Simulation summary

r²SCAN gives Ba2IrNiZn6 [R-3m] an average DOS within approximately ±0.2 eV of the Fermi level of 0.284 states/eV per atom. M11-L gives Ba1 Bi1 F6 [R-3m, No. 166] (at 8 GPa) an average DOS within approximately ±0.2 eV of the Fermi level of 0.434 states/eV per atom. GGA-PBEsol gives Fe1 Hf1 Sb1 [P63mc, No. 186] an average DOS within approximately ±0.2 eV of the Fermi level of 0.707 states/eV per atom, a spin polarisation in the vicinity of the Fermi level of -76.67 %, a largest local magnetic moment (spin contribution) of 0.961 μ_B, an E_MAE (easy axis > 0) of -0.042 meV atom⁻¹, a volumetric magnetocrystalline anisotropy Kmc (positive for easy axis, negative for easy plane) of -0.390 MJ/m³ and a μ_orb of the most magnetic element of 0.047 μ_B. r²SCAN+D3(BJ) predicts that As1 Sc1 Ti2 [Cmcm, No. 63] (on the lattice of ScZr2As) has an average DOS within approximately ±0.2 eV of the Fermi level of 1.209 states/eV per atom. LDA predicts that Sb3 Te4 [R-3m, No. 166] (remark: doubtful) has an average DOS within approximately ±0.2 eV of the Fermi level of 0.480 states/eV per atom. LDA gives VHfCN [R3m] an average DOS within approximately ±0.2 eV of the Fermi level of 0.443 states/eV per atom and a mean Fermi speed of 4.049 10⁵ m/s. r²SCAN+D3(BJ) gives In3 Te4 [R-3m, No. 166] (-3% uniaxial strain along [0001]) an average DOS within approximately ±0.2 eV of the Fermi level of 0.200 states/eV per atom, an E_strain of 3.030 meV atom⁻¹ and an applied uniaxial stress (σ > 0 for tension) of -1.066 GPa. MVS predicts that Ag1 Cu8 [R-3, No. 148] has an average DOS within approximately ±0.2 eV of the Fermi level of 0.284 states/eV per atom. GGA-PBEsol predicts that Al1 Pd2 Pt1 [Fmmm, No. 69] (+2% uniaxial strain along [100]) has an average DOS within approximately ±0.2 eV of the Fermi level of 0.533 states/eV per atom, an E_strain of 0.451 meV atom⁻¹ and an applied uniaxial stress (σ > 0 for tension) of 0.814 GPa. LDA predicts that Mo [Fd-3m] has an average DOS within approximately ±0.2 eV of the Fermi level of 1.365 states/eV per atom. r²SCAN+SOC gives Ga4 Nb1 Zr1 [P6/mmm, No. 191] an average DOS within approximately ±0.2 eV of the Fermi level of 0.884 states/eV per atom. r²SCAN+rVV10 gives Ni1 Se6 Ta2 [C2/m, No. 12] (at 1.5 GPa) an average DOS within approximately ±0.2 eV of the Fermi level of 0.163 states/eV per atom. LDA predicts that C1 Mo2 N3 Nb2 [P3m1, No. 156] (at 6 GPa) has an average DOS within approximately ±0.2 eV of the Fermi level of 0.413 states/eV per atom. GGA-PBEsol gives TiIrCu4 [F-43m] an average DOS within approximately ±0.2 eV of the Fermi level of 0.786 states/eV per atom, an isotropic shear modulus μ (Hill approximation) of 73.46 GPa, a Young's modulus E in the Hill approximation of 196.9 GPa, a C11 of 326.9 GPa, a C12 of 145.2 GPa and a C44 of 63.69 GPa. mBEEF predicts that 1T-NbS2 [P-3m1] (-1.5% uniaxial strain along [0001], other dimensions held) has an average DOS within approximately ±0.2 eV of the Fermi level of 0.603 states/eV per atom and a mean Fermi speed of 4.496 10⁵ m/s. GGA-PBEsol predicts that UPt [Cmcm] (+3.6% biaxial strain in the (001) plane) has an average DOS within approximately ±0.2 eV of the Fermi level of 2.190 states/eV per atom, a mean Fermi speed of 1.530 10⁵ m/s, a spin polarisation in the vicinity of the Fermi level of 24.63 %, an E_strain of 30.03 meV atom⁻¹ and a mean in-plane normal stress in the tension-positive convention of 5.875 GPa. TASK predicts that AgTeS2 [Pmn21] (at 1 GPa) has an average DOS within approximately ±0.2 eV of the Fermi level of 0.163 states/eV per atom. r²SCAN predicts that Fe1 Ge2 Mn1 Y1 [I-4m2, No. 119] (-0.75% biaxial strain in the (001) plane) has an average DOS within approximately ±0.2 eV of the Fermi level of 0.554 states/eV per atom, a spin polarisation in the vicinity of the Fermi level of -28.69 % and a largest local magnetic moment (spin contribution) of 3.490 μ_B. r²SCAN gives La2 Pt3 Rh1 Sn4 [P-4m2, No. 115] (at 4 GPa) an average DOS within approximately ±0.2 eV of the Fermi level of 0.561 states/eV per atom. HSE gives Au2 Ge2 Np1 [I4/mmm, No. 139] (+0.75% uniaxial strain along [100]) (remark: not the ground state; doubtful: the cells may be in different spin or electronic states, so their differences needn't come from the stated change) an average DOS within approximately ±0.2 eV of the Fermi level of 0.199 states/eV per atom, a spin polarisation in the vicinity of the Fermi level of 2.03 %, a largest local magnetic moment (spin contribution) of 3.896 μ_B, an E_strain of -124.4 meV atom⁻¹ and an applied uniaxial stress (σ > 0 for tension) of 0.648 GPa. LDA predicts that In2 Zn1 [Fm-3m, No. 225] has an average DOS within approximately ±0.2 eV of the Fermi level of 0.359 states/eV per atom. LDA predicts that 3C-silver (-1.5% biaxial strain in the (111) plane) has an average DOS within approximately ±0.2 eV of the Fermi level of 0.252 states/eV per atom and a mean Fermi speed of 14.56 10⁵ m/s. LDA gives arsenic monosulfide [Fm-3m, No. 225] (remark: doubtful) an average DOS within approximately ±0.2 eV of the Fermi level of 0.640 states/eV per atom. r²SCAN gives Ba2Co3O5 [Immm] an average DOS within approximately ±0.2 eV of the Fermi level of 0.134 states/eV per atom, a spin polarisation in the vicinity of the Fermi level of -53.28 % and a largest local magnetic moment (spin contribution) of 2.583 μ_B.